Simulation summary

Q: What does HSE12s give for gamma′-TiNi3 (remark: doubtful: the average over energy may be far from the value at the Fermi level itself, and can even change the other way)?
A: The DOS within ~0.2 eV of E_F is 0.327 states/eV per atom.

Q: What does HISS give for A15 V3Ge?
A: The DOS within ~0.2 eV of E_F is 0.729 states/eV per atom.

Task: estimate the LDA result for NbSeS (R-3m).
Answer: DOS within ~0.2 eV of E_F 0.643 states/eV per atom

Q: What does r2SCAN give for Zn7Al3 (C2/m)?
A: The DOS within ~0.2 eV of E_F is 0.285 states/eV per atom.

Task: estimate the OFR2 result for Pd7Al (I4/mmm).
Answer: DOS within ~0.2 eV of E_F 1.117 states/eV per atom

Q: What does OFR2 give for EuSe2 (I4/mmm) (remark: doubtful)?
A: The DOS within ~0.2 eV of E_F is 1.611 states/eV per atom.

Task: estimate the PBEsol result for Zr3Ru2Pt (P4/mmm) (+2% biaxial strain in the (001) plane).
Answer: DOS within ~0.2 eV of E_F 0.800 states/eV per atom, E_strained − E_unstrained 8.291 meV atom⁻¹ and avg. in-plane stress (+ = tension) 3.386 GPa

Q: What does r2SCAN give for B20 MnSi?
A: The DOS within ~0.2 eV of E_F is 0.393 states/eV per atom, the spin polarization P close to the Fermi level is -1.62 % and the largest atomic spin magnetic moment is 2.177 μB.
As measured, it has an ordered moment of 0.4 μB (B20, for Mn, approximate, low-temperature helical phase).

Q: What does r2SCAN give for Fe3Ni7 (C2/m)?
A: The DOS within ~0.2 eV of E_F is 0.643 states/eV per atom, the spin polarization P close to the Fermi level is -56.00 % and the largest atomic spin magnetic moment is 3.188 μB.

Task: estimate the PBEsol result for Cu3Au-type VPt3 (+1% biaxial strain in the (001) plane).
Answer: DOS within ~0.2 eV of E_F 1.087 states/eV per atom, spin polarization P close to the Fermi level 74.20 %, largest atomic spin magnetic moment 1.397 μB, E_strained − E_unstrained 3.308 meV atom⁻¹ and avg. in-plane stress (+ = tension) 3.670 GPa
Experimentally, unstrained VPt3 (phase not stated) has an ordered moment of 1 μB (for V, 1.7 K, atomically ordered).

Task: estimate the r2SCAN result for Ca2Ni4AgSb3 (P-4m2) (on the lattice of Ca2Pd4AgSb3) (remark: doubtful).
Answer: DOS within ~0.2 eV of E_F 0.624 states/eV per atom

Task: estimate the WC result for Lu3ScHfN4 (Cm) (+4.5% shear strain between [010] and [100]).
Answer: DOS within ~0.2 eV of E_F 0.301 states/eV per atom

Task: estimate the HSE06 result for Co2TaSi2 (I4/mmm) (+2.4% biaxial strain in the (100) plane).
Answer: DOS within ~0.2 eV of E_F 0.318 states/eV per atom

Task: estimate the PBEsol result for Zr2TiWSi4 (Pm).
Answer: DOS within ~0.2 eV of E_F 0.535 states/eV per atom

Q: What does PBEsol give for WGe2 (I4/mmm) (+2.4% biaxial strain in the (110) plane, other dimensions held)?
A: The DOS within ~0.2 eV of E_F is 0.327 states/eV per atom, the Fermi-surface average of v_F is 4.621 10⁵ m/s, the E_strained − E_unstrained is 24.63 meV atom⁻¹ and the avg. in-plane stress (+ = tension) is 10.38 GPa.

Q: What does optB88-vdW give for Nb3GaN (Cmcm) (-0.8% biaxial strain in the (001) plane)?
A: The DOS within ~0.2 eV of E_F is 0.493 states/eV per atom.

Q: What does r2SCAN give for Mg2Co2Ga (Immm) (on the lattice of Mg2Pd2Ga)?
A: The DOS within ~0.2 eV of E_F is 0.676 states/eV per atom, the spin polarization P close to the Fermi level is -40.28 % and the largest atomic spin magnetic moment is 1.643 μB.

Task: estimate the HSE06 result for TiCu2 (Cmcm).
Answer: DOS within ~0.2 eV of E_F 0.321 states/eV per atom, spin polarization P close to the Fermi level -5.34 % and largest atomic spin magnetic moment 0.946 μB

Task: estimate the r2SCAN result for Y2Hf3N4 (P-3m1).
Answer: DOS within ~0.2 eV of E_F 0.265 states/eV per atom

Task: estimate the PBEsol result for Ta3SnC4 (Pm).
Answer: DOS within ~0.2 eV of E_F 0.463 states/eV per atom

Q: What does MS1 give for In5N2Sb3 (Imm2) (+1.6% uniaxial strain along [010], other dimensions held)?
A: The DOS within ~0.2 eV of E_F is 0.257 states/eV per atom.

Task: estimate the OFR2 result for Nb5Mo (P4/mmm) (+3.6% shear strain between [001] and [110]).
Answer: DOS within ~0.2 eV of E_F 1.173 states/eV per atom, E_strained − E_unstrained 1.879 meV atom⁻¹ and shear component of the stress tensor 1.042 GPa

Task: estimate the HISS result for MgLa3O (Pmmm).
Answer: DOS within ~0.2 eV of E_F 0.686 states/eV per atom, G_Hill 28.05 GPa, Young's modulus (Voigt–Reuss–Hill average) 70.42 GPa, polycrystalline Poisson's ratio ν (Hill average) 0.255, longitudinal sound speed in the polycrystalline material 3.958 km/s and polycrystalline transverse sound velocity 2.269 km/s

Task: estimate the rev-vdW-DF2 result for ZrTi2Se6 (C2/m).
Answer: DOS within ~0.2 eV of E_F 0.237 states/eV per atom

Q: What does PBEsol give for NbMo (R-3m)?
A: The DOS within ~0.2 eV of E_F is 0.853 states/eV per atom, the Fermi-surface average of v_F is 6.049 10⁵ m/s and the relative total energy (Imm2 phase taken as zero) is 371.0 meV atom⁻¹.

Q: What does HSE06 give for CaCuO2 (Cmmm)?
A: The DOS within ~0.2 eV of E_F is 0.213 states/eV per atom.

Task: estimate the PBEsol result for B2 RhTi (Pm-3m).
Answer: DOS within ~0.2 eV of E_F 1.401 states/eV per atom and Fermi-surface average of v_F 3.509 10⁵ m/s

Q: What does PBEsol give for Ru7Ni3 (P-6m2)?
A: The DOS within ~0.2 eV of E_F is 1.079 states/eV per atom.

Q: What does LDA give for ScB3N4 (Imm2)?
A: The DOS within ~0.2 eV of E_F is 0.206 states/eV per atom.

Q: What does r2SCAN give for Cd3HgSe4 (Pm-3m)?
A: The DOS within ~0.2 eV of E_F is 0.174 states/eV per atom.

Q: What does r2SCAN give for TaNb6 (I4/mmm)?
A: The DOS within ~0.2 eV of E_F is 1.473 states/eV per atom.

Task: estimate the r2SCAN result for Au2SnSb (P4/mmm) (+1.6% uniaxial strain along [110]).
Answer: DOS within ~0.2 eV of E_F 0.434 states/eV per atom, Fermi-surface average of v_F 11.67 10⁵ m/s, E_strained − E_unstrained 2.847 meV atom⁻¹ and tension-positive uniaxial stress 2.365 GPa